DFT results

Crystal & Symmetry & System & Theory & Remark & Result \\
\hline
reaction As(CF$_{3}$)$_{3}$(g) + e⁻ → As(CF$_{3}$)$_{2}$⁻(g) + CF$_{3}$(g) & - & - & ωB97M-V//ωB97X-D3(BJ) & not checked against measurements & E$_{th}$ (thermochemical, 0 K) 0.07 eV \\
one F atom on free-standing monolayer h-BN with a divacancy & - & - & r2SCAN+rVV10 & r2SCAN+rVV10 missed the one such barrier measured; the atom falls into the opening, which then holds it; leaving the opening costs more & activation barrier for migration from the landing site through the 2D layer 0.00 eV \\
free-standing HfO$_{2}$(111) (rhombohedral R3 parent phase, thickness of 5 cation layers) & - & indexed on a 5.1 × 5.1 × 5.1 Å cell, with 2 H2O taken up on each face per 44 Å² cell, faces named by its polarization as cut & LDA on r2SCAN+rVV10 geometries & not checked against measurements; the film left that phase as it relaxed, and what it became depends on the search & surface excess energy per unit area relative to the parent crystal and gaseous H$_{2}$O at 0 K, averaged over both sides -0.028 J m⁻²; energy measured from the monoclinic (P21/c) bulk and a reservoir of free H$_{2}$O at 0 K 175.2 meV per cation \\
4H-SiC & P6$_{3}$mc & O$_\text{C}$, 4H phase, defect on the C h site, charge state +1, 1 unpaired spin, without free-carrier scattering, orientationally averaged & HSE06 (partly with r2SCAN force constants) + T-matrix and Boltzmann transport & the same calculation in r2SCAN missed its lab check on dopants that give free carriers; the defect's scattering is probably a little low; leaves out scattering by the defect's spin or reorientation; rough, as it's largely extrapolated to long waves; from a small supercell, whose images affect the defect strongly & k$_{L}$ (300 K, defect conc. 1e21 cm⁻³) 88.7 W m-1 K-1 \\
gas-phase reaction Al(CH3)3 + Si(NH2)(OSiH3)3 → Al(CH3)2(NH2) + Si(CH3)(OSiH3)3 & - & second reactant: a molecular model of an amino group on oxide; surface modeled: silicon oxynitride & PW6B95-D3(BJ)//ωB97X-D3(BJ) & not checked against measurements & ΔH‡(298 K) relative to separated reactants on the singlet surface 9.0 kJ mol⁻¹ \\
CH$_{2}$C(C)O* dissociation into CH$_{2}$* and CCO* on Ru(0001) & - & - & harmonic transition-state theory on RPBE//rev-vdW-DF2 & - & log10 of the rate constant of the forward reaction in s⁻¹ at 200 °C 10.3; log10 of the rate constant of the forward reaction in s⁻¹ at 300 °C 10.9; log10 of the rate constant of the forward reaction in s⁻¹ at 400 °C 11.3; 300 °C reverse rate constant per site at unit coverages, log10(k/s⁻¹) 4.3 \\
gas-phase reaction Ti(NEtMe)4 + NH3 → Ti(NH2)(NEtMe)3 + HNEtMe & - & - & ωB97M-V//PBE0-D3(BJ) & not checked against measurements; the barrier from the reactants' complex may be much higher & one-step enthalpic barrier at 298 K, measured from the isolated reactants 52.7 kJ mol⁻¹; one-step Gibbs free energy barrier at 298 K and 1 bar relative to the separated reactants 107 kJ mol⁻¹; one-step Gibbs free energy barrier at 500 K and 1 bar relative to the separated reactants 143 kJ mol⁻¹; one-step Gibbs free energy barrier at 700 K and 1 bar relative to the separated reactants 177 kJ mol⁻¹ \\
B4 ZnO & - & V$_\text{Zn}$, lowest-energy structure taken separately for each charge & HSE06 & not checked against measurements & formation energy change ΔE$_{form}$ at the VBM for defect charge -1 and a -1.5% hydrostatic change in cell volume 29 meV; formation energy change ΔE$_{form}$ at the VBM for defect charge -1 and a +1.5% hydrostatic change in cell volume -48 meV; ΔE$_{form}$ (-2% biaxial strain, (001) plane, q = -1, E$_{F}$ at VBM) -12 meV; ΔE$_{form}$ (+2% biaxial strain, (001) plane, q = -1, E$_{F}$ at VBM) -94 meV; strain-induced shift in formation energy for the lowest-energy defect orientation, uniaxial stress along [100], -1% strain, q = -1, E$_{F}$ = E$_{VBM}$ -17 meV; strain-induced shift in formation energy for the lowest-energy defect orientation, uniaxial stress along [100], +1% strain, q = -1, E$_{F}$ = E$_{VBM}$ -30 meV \\